Computed values

r2SCAN run on GdCo9Si4 (space group I4/mcm) finished: bulk modulus = 199 GPa
r2SCAN run on Mg2 Sc3 Y1 (space group P4/mmm) finished: bulk modulus = 49 GPa